DFT results

PBE run on CuAgSr₄O₈ (C2/m), -4.5% biaxial strain in the (001) plane finished: energy relative to the unstrained cell = 40.87 meV/atom, mean in-plane stress, positive in tension = -11.19 GPa
PBE+D3(BJ) run on ZrHfI₄Cl₄ (P2) (remark: doubtful) finished: hole mass (harmonic mean over directions) = 1.137 m_e
LDA run on InGa5As5Sb (P3m1) finished: volume = 23.9 Å³ per atom
PBEsol run on Co2Ag3Al (P2/m), on the lattice of Co2Ag3Cu finished: theoretical band gap = 0.00 eV
PET-OMat-S (machine-learned potential) run on NbTaK₂O₆ (P4/mmm), +2% biaxial strain in the (001) plane, other dimensions held finished: energy relative to the unstrained cell = 14.10 meV/atom, mean in-plane stress, positive in tension = 8.121 GPa
PBE run on Al₄La (I4/mmm), on the lattice of SrAl4 finished: mean distance to the nearest neighbour = 2.801 Å, mean distance from the La site to its 16 nearest neighbours = 3.502 Å
PET-MAD-S 1.6 (machine-learned potential) run on LuH3O3 (P63), -1.5% biaxial strain in the (11-20) plane finished: volume = 8.0 Å³ per atom
PBE run on ordered Ga₁.₅Al₀.₅O₃ (Cm), +1.5% uniaxial strain along [001] finished: hole mass (harmonic mean over directions) = 3.881 m_e